Computed values

| formula | symmetry | theory | ΔE<sub>f</sub> [eV per atom] |
|---|---|---|---|
| B<sub>5</sub>F<sub>4</sub>H<sub>20</sub>P<sub>5</sub> | P1, triclinic | r²SCAN | -0.60 |